DFT results

Compound, Space group, Case, Theory, Remark, Result
a free-standing (111) film of 4 cation layers cut from polar orthorhombic (Pca21) Hf0.5Zr0.5O2, -, "polar axis c, Hf and Zr in alternate planes, with 1 × (OH⁻ added on the positive face and H⁺ added on the negative face) per 45 Å² cell", one-shot HSE06 on r2SCAN+rVV10 orbitals and geometries, not checked against measurements, "surface energy σ (mean of both faces, relative to the crystal and free H2O at 0 K) 0.9 J/m²; E_form from bulk monoclinic P21/c and free molecular H2O at 0 K 400.7 meV per cation; E(parent bulk) − E(monoclinic P21/c bulk) 66.1 meV per cation; E_ads per charge pair put on the faces of the bare film by taking up H2O (negative if favourable) -1.835 eV"
"substrate-free HfO2 film 6 cation layers thick, cut parallel to the (010) plane of the monoclinic P21/c crystal", -, "1 O removed per 26 Å² of each surface, with 2 Cl added in place of each", LDA on r2SCAN+rVV10 geometries, not checked against measurements, "surface energy σ (mean of both faces, relative to the crystal and free HCl and H2O at 0 K) 1.3 J/m²; relative energy ΔE with the bulk m-phase (P21/c) and isolated HCl and H2O at 0 K as reference states 344.9 meV per cation; total-energy change per oxygen atom of the bare film replaced by 2 Cl, with uptake of HCl and release of H2O (exothermic if negative) -0.781 eV; absolute value of the vacuum-level discontinuity across the film 0.01 eV"
VSi2, P6222, "(10-10) surface, outer planes as cut: V/Si2/Si/V2 at depths of 0.0/0.6/1.3/2.0 Å", RPBE//rev-vdW-DF2, not checked against measurements, surface energy σ (at mid-range chemical potentials) 2.3 J/m²
"substrate-free ZrO2 film 3 cation layers thick, cut parallel to the (-111) plane of the monoclinic P21/c crystal", -, uncovered surfaces, LDA on r2SCAN+rVV10 geometries, not checked against measurements, surface energy σ (mean of both faces) 1.3 J/m²; relative energy ΔE referenced to monoclinic P21/c bulk 597.9 meV per cation; absolute value of the vacuum-level discontinuity across the film 0.00 eV
free-standing wurtzite (P6_3mc) AlN(10-10) slab with 6 cation layers, -, uncovered surfaces, HSE06 on r2SCAN+rVV10 geometries, not checked against measurements, surface energy σ (mean of both faces) 2.4 J/m²; energy relative to bulk wurtzite (P63mc) 378.3 meV per cation; absolute value of the vacuum-level discontinuity across the film 0.00 eV